Simulation summary

## Li2CeI6 (space group P-31m, trigonal)
r²SCAN+rVV10 results
volume: 36.0 Å³/atom

## Li2Cu3Al (space group P-3m1, trigonal)
DFT-r2SCAN results
energy of formation: -0.11 eV/atom

## BaNi2Si2O8 (space group P-1, triclinic)
r²SCAN+U results
volume: 12.2 Å³/atom

## FeNiSi2 (space group P2_1, monoclinic)
DFT-r2SCAN results
calculated band gap: 0.00 eV

## La2Br2Cl (space group C2/m, monoclinic)
r²SCAN+rVV10 results
density: 4.74 g/cm³
energy above competing phases: 63 meV/atom
cohesive energy: 4.52 eV/atom

## Ga4AlN5 (space group P6_3mc, hexagonal)
DFT-r2SCAN results
volume: 11.2 Å³/atom

## K2NiPdF6 (space group P4/mmm, tetragonal)
r²SCAN+U results
density: 4.18 g/cm³
energy above competing phases: 5 meV/atom

## MnFeCoAs (space group F-43m)
DFT-r2SCAN results
volume: 11.5 Å³/atom

## Ti4Nb2HgSb (space group Pmmm, orthorhombic)
DFT-r2SCAN results
net moment: 0.00 μB/atom

## NaLaCuTe4 (space group P4/nmm, tetragonal)
DFT-r2SCAN results
net moment: 0.00 μB/atom

## VTcB (space group P-62m)
a learned potential, on a structure that the potential relaxed and DFT didn't results
volume by a learned potential, on a structure that it relaxed and DFT didn't: 11.00 Å³ per atom
formation energy by a learned potential, on a structure that it relaxed and DFT didn't: -0.514 eV per atom
energy above rivals by a learned potential, on a structure that it relaxed and DFT didn't: 71 meV per atom

## BaNi4O8 (space group R-3m, rhombohedral), species: CO2, start: crystal
r²SCAN+U results
mass that the first step takes up as CO2: 8.8 %

## NaB3O5 (space group P2_1, monoclinic)
r²SCAN+rVV10 results
shear modulus: 31 GPa
Young's modulus: 82 GPa

## Li4GeO4 (space group Cmcm, orthorhombic)
DFT-r2SCAN results
energy of formation: -2.15 eV/atom

## VReBr6 (space group P-62m, hexagonal)
r²SCAN+U+rVV10 results
net moment: 0.00 μB/atom

## Cs2UO4 (space group I4/mmm, tetragonal)
DFT-r2SCAN results
density: 6.49 g/cm³
energy above competing phases: -111 meV/atom
cohesive energy: 5.44 eV/atom
experimental value: density 6.57 g/cm³ (ceramic, 298 K, theoretical density from X-ray lattice parameters, hot-pressed sample, powder XRD)

## Sn3Ge2Br8 (space group P3m1, trigonal)
r²SCAN+rVV10 results
net moment: 0.00 μB/atom

## Lu2Cr2O7 (space group I41/a), double counting: following, kelvin: 600
PBEsol+DMFT at 600 K results
magnetic ions' share of the states at the poorer edge of the gap by DMFT, taken as 0 if there is no gap or a wide band sets it: 0.0 %

## Cs2Cu2TiSe4 (space group P4_2/mcm, tetragonal)
DFT-r2SCAN results
energy of formation: -1.14 eV/atom

## Gd3Pt13Pb2 (space group Imm2, orthorhombic)
DFT-r2SCAN results
net moment: 0.39 μB/atom

## K2CrCl4 (space group Cmce, orthorhombic)
r²SCAN+rVV10 results
splitting of the conduction edge between the spins: 1.40 eV

## Fe3V5O12 (space group P1)
r²SCAN+U results
largest atomic moment: 3.89 μB
magnetisation: 0.29 T
lead of parallel spins over the best other order: -125 meV per magnetic atom

## Ba2RuH6 (space group Fm-3m, cubic)
DFT-HSE06 results
net moment: 0.00 μB/atom

## LiNbO2 (space group P6_3/mmc, hexagonal)
DFT-HSE06 results
calculated band gap: 2.44 eV

## Cs2As3 (space group R-3c, rhombohedral)
DFT-HSE06 results
calculated least direct gap: 1.21 eV

## NaLa(CO3)2 (space group Pmc2_1, orthorhombic)
DFT-PBE results
energy of formation: -2.15 eV/atom

## TlBaBiSnTe5 (space group Cmc2_1, orthorhombic)
r²SCAN+rVV10 results
shear modulus: 12 GPa
Young's modulus: 32 GPa

## GdNi4B (space group P6/mmm, hexagonal)
DFT-r2SCAN results
bulk modulus: 171 GPa

## Ba2CrOsO6 (space group P63/mmc)
r²SCAN+U results
net moment: 0.00 μB/atom

## LaPTe (space group P2_1/m, monoclinic)
DFT-HSE06 results
energy of formation: -1.44 eV/atom

## Cs3NiO3 (space group Amm2)
PBE0 results
net moment: 0.00 μB/atom

## Cs5Co2O6(O2) (space group C2/m, monoclinic)
r²SCAN+U results
net moment: 0.00 μB/atom